Calculated properties

At the rev-vdW-DF2 level, the reaction RhCp(CO)2* → RhCp(CO)* + CO* on Rh(111) precovered with 12.7 H per nm² (in-plane cell area 1.57 nm²) shows a r(Rh···C) of the scissile bond in the transition structure of 2.17 Å, a transition-state imaginary-mode wavenumber with immobile slab atoms, sign dropped of 157 cm⁻¹, a net Bader charge of the adsorbate at the transition state of -0.07 e and a zero-point energy correction to the forward activation energy of -0.03 eV.
According to rev-vdW-DF2, the dissociation of Rh(CH₃CH(CH₂)CH₃)(PF₃)₂* into Rh(PF₃)₂* and CH₃CH(CH₂)CH₃* on Al/Rh-terminated RhAl(110) has a r(Rh···C) of the scissile bond in the transition structure of 2.45 Å, a transition-state imaginary-mode wavenumber with immobile slab atoms, sign dropped of 114 cm⁻¹, a net Bader charge of the adsorbate at the transition state of -1.34 e and a zero-point energy correction to the forward activation energy of -0.07 eV.